Computed values

formula & space group & case & theory & remark & result \\
\hline
Cu$_2$MgBa & #166 & - & DFT (LDA) & doubtful: it includes the strain energy of another functional's geometry & E$_{form}$ 0.0 eV/atom \\
Au$_3$Ni & #123 & copper at the gold position (CuAu) (next to 12 Au), site fraction 1/24 & DFT-PBEsol & - & D(E) averaged from about 0.4 eV below to about 0.4 eV above E$_F$ 0.906 states/eV per atom \\
ordered Ta$_{0.8}$Nb$_{0.2}$Mo & #123 & (110) face, 9.0 Å thick layer & HSEsol & - & calculated VBM–CBM gap 0.0 eV \\
InAl4N2P3 & R3m & - & SevenNet-l3i5 (machine-learned potential) & - & elastic stiffness coefficient c$_{44}$ 30.23 GPa; Voigt-Reuss-Hill Poisson ratio ν$_{VRH}$ 0.361; Vickers hardness predicted by an empirical model 4.056 GPa; v$_L$ (polycrystal) 6.140 km s⁻¹; transverse wave speed c$_T$ in a polycrystalline solid 2.861 km s⁻¹; θ$_D$ from elastic constants 370.2 K \\
W$_3$V$_2$C$_2$N$_3$ & #156 & boron at the nitrogen position (B$_\text{N}$) (next to 6 W), site fraction 1/12 & PBEsol+DMFT & - & maximum long-time d-shell magnetic moment in the paramagnetic phase 0.108 μB; largest instantaneous d-shell magnetic moment 1.716 μB \\
YSi3 & I4/mmm & - & optB88-vdW & - & D(E) averaged from about 0.4 eV below to about 0.4 eV above E$_F$ 0.372 states/eV per atom \\
Ti4Ir3 & - & (10-10) film, about 13 Å thick, with Hf for the outermost Ti & hybrid DFT (HSE06) & - & D(E) averaged from about 0.2 eV below to about 0.2 eV above E$_F$ 0.416 states/eV per atom \\
AgLa$_2$P$_2$O & #12 & - & DFT (LDA) & doubtful: it includes the strain energy of another functional's geometry & E$_{form}$ -1.8 eV/atom \\
Au$_6$RhZr$_2$ & #12 & (010) face, 7.7 Å thick layer & DFT (r2SCAN) & - & D(E) averaged from about 0.2 eV below to about 0.2 eV above E$_F$ 0.589 states/eV per atom \\
IrAsTe & #198 & selenium at the arsenic position (SeAs), site fraction 1/8 & optB88-vdW & doubtful: it includes the strain energy of another functional's geometry & substitution energy E$_{sub}$ 0.7 eV \\
B2 iron monosilicide & - & gallium at the silicon position (GaSi), site fraction 1/16 & r2SCAN+rVV10 & - & substitution energy E$_{sub}$ 0.5 eV \\
ordered Cd$_{0.6}$Hg$_{0.4}$Se$_{0.4}$Te$_{0.6}$ & #8 & (010) face, 6.7 Å thick layer & DFT-PBEsol & - & γ$_{surf}$ 0.3 J/m2 \\
ordered TiIn$_{0.8}$Al$_{0.2}$ & #123 & (101) face, 8.7 Å thick layer & DFT-PBEsol & - & D(E) averaged from about 0.2 eV below to about 0.2 eV above E$_F$ 1.135 states/eV per atom \\
xifengite (Fe$_5$Si$_3$) & - & niobium at the iron position (NbFe) (8-fold site), site fraction 1/20 & DFT-PBEsol & - & substitution energy E$_{sub}$ 1.9 eV \\
AuNb$_8$ & #139 & - & optB88-vdW & - & D(E) averaged from about 0.2 eV below to about 0.2 eV above E$_F$ 0.887 states/eV per atom \\
RbSnBi & P63mc & Al substituting for Sn, 1 in 8 & DFT (r2SCAN) & - & substitution energy E$_{sub}$ 0.8 eV \\
Zr$_2$S & #164 & (11-20) face, 3.5 Å thick layer & DFT (r2SCAN) & - & γ$_{surf}$ 1.7 J/m2 \\
Rh$_5$SrP$_2$ & #71 & - & optB86b-vdW & doubtful: it includes the strain energy of another functional's geometry & E$_{form}$ -0.7 eV/atom \\
CoMn$_2$O$_6$ & #12 & - & HSEsol & not the ground state & calculated VBM–CBM gap 2.4 eV \\
TiInAg$_3$Se$_4$ & #215 & - & DFT-PBEsol & - & E$_{form}$ -0.4 eV/atom \\
Ru3CoRh2Al6 & Cmmm & Ir substituting for Co, 1 in 4 & DFT-PBEsol & doubtful: it relaxed to a cell whose proportions differ from the given one's by over 8% & D(E) averaged from about 0.4 eV below to about 0.4 eV above E$_F$ 0.487 states/eV per atom \\
ScAg3Zn8 & P3m1 & - & DFT (r2SCAN) & doubtful & enthalpy of mixing ΔH$_{mix}$ from the P63/mmc end members ScZn$_2$ and AgZn$_2$ -13.96 meV atom⁻¹ \\
Sn$_2$ZnPdSr & - & (100) surface slab, ca. 9 Å thick, in the ordered crystal's own setting & HSE12s+SOC & - & E$_{vac}$ − E$_F$ 4.0 eV \\
Ni$_2$PdCo & #123 & (110) face, 3.6 Å thick layer & DFT-PBEsol & - & γ$_{surf}$ 2.3 J/m2 \\